Simulation summary

Y3CuO (space group P4/mbm, no. 127) was studied in r2SCAN, where its atomic volume equals 20.4 Å^3/atom.
LiAgGa2Sn2Se8 (space group Imm2, no. 44) was studied in PBEsol, where its atomic volume equals 23.6 Å^3/atom.